First-principles data

When a Cd dopant on a Hf site in baddeleyite-type HfO2 (net spin moment: 1 μB for charge +1, 0 μB for charge 0) is calculated with HISS (remark: the same atoms are lower as another defect), the mass-weighted displacement ΔQ between charge states +1 and 0 is 3.36 amu^½ Å and the maximum displacement of any atom between the q = +1 and q = 0 geometries is 0.17 Å.